PaHo2Cs2S6 in C2/m; r2SCAN+rVV10; site-projected moment m(Pa), neglecting 4f moments 0.91 Bohr magnetons
V3ZrC in Pnma; r2SCAN meta-GGA; Re ε_r at 633 nm wavelength 3.1; imaginary part of the relative permittivity at 633 nm 24
ReUC2 in Pnma; r2SCAN meta-GGA; shear elastic modulus 145 GPa; Young's modulus 370 GPa; Poisson's coefficient ν 0.28; D_calc 15.1 g/cm3; bulk modulus B 275 GPa; universal elastic anisotropy index 0.10
Pt2CdNa2O6 in C2/m; r2SCAN meta-GGA; hole effective mass m_h* at 2° from [100] 1.8 m_0; hole effective mass along the b axis 2.0 m_0; effective hole mass along a direction tilted 2° from the normal to the a–b plane 8.0 m_0
UTeS in Pnma; r2SCAN meta-GGA; D_calc 8.81 g/cm3
HfRb2As2S6 in P-3; r2SCAN+rVV10; electric field gradient V_zz at S 15.3 ×10²¹ V/m²; (V_xx − V_yy)/V_zz at the S site 0.11; S NQCC (absolute value) 25.6 MHz; highest nuclear quadrupole resonance frequency of sulfur 12.8 MHz
Ba4Au3Bi in I4/mmm; r2SCAN meta-GGA; closest Ba–Au contact distance 3.46 Å; closest Ba–Bi contact distance 3.58 Å
AgPd2O4 in C2/m; r2SCAN meta-GGA; net spin moment 0.00 Bohr magnetons per atom
C14H7ClN4O5 in P-1; r2SCAN+rVV10; splitting of the top two valence bands 0.06 eV
Zn3Nb2Ti3 in Immm; r2SCAN meta-GGA (remark: metallic, and in good metals electrons carry most of the heat); B/G 2.91; longitudinal elastic wave velocity (v_l) 5.24 km/s; speed of sound (transverse waves) 2.54 km/s; average sound velocity 2.86 km/s; Debye characteristic temperature 336 K; κ_ph,min 0.90 W/m-K
CrPbKCl6 in P312; r2SCAN+U+rVV10 shifted to the HSE06 gap; ordinary refractive index at 589 nm 1.91; refractive index n_c at 589 nm 1.83
GaZnPtSr in R3m; r2SCAN meta-GGA; CIE L* 84; colour parameter a* -3; b* coordinate in CIELAB colour space 18; metric chroma C*_ab 19
SnAuAgSe4 in Imma; r2SCAN+rVV10; ρ × λ (worst axis) 52.8 ×10⁻¹⁶ Ω m²
ScCuRbS3 in Cmcm; HSE06 hybrid DFT; computed minimum direct band gap 0.64 eV
PdRuY2 in P4/mmm; r2SCAN meta-GGA; mean atomic volume 20.4 Å³ per atom
PtRhLaP in P4/nmm; r2SCAN meta-GGA; Drude plasma frequency 3.50 eV; rms electron group velocity at E_F 4.00 ×10⁵ m/s; ρλ 19.7 ×10⁻¹⁶ Ω m²; lowest plasma frequency ω_p 3.48 eV; largest principal plasma frequency 3.54 eV; resistivity–mean free path product along the best axis 18.1 ×10⁻¹⁶ Ω m²